First-principles data

trigonal CdZnS2 (11-20) in P3m1 (7.9 Å thick) was studied in PBEsol, where its CBM depth below vacuum equals 4.00 eV.
monoclinic Cd2Sn2AsP3 in C2 was studied in HSE06@PBE, where its calculated widest gap in the density of states around E_F equals 0.795 eV and its calculated energy gap between occupied and unoccupied states equals 0.795 eV.
Within PBEsol, substitutional bismuth on the niobium site (Bi(Nb)) in trigonal Nb3Mo3C5N in P31m (Bi doping level: 11.1%) is found to have an average DOS within approximately ±0.4 eV of the Fermi level of 0.432 states/eV per atom.
Within PBE, a neutral N interstitial in GaAl2BN4 in Aem2 (32-atom cell) is found to have a net spin magnetic moment per cell of 1 μB and a highest spin moment of any atom of 0.455 μB.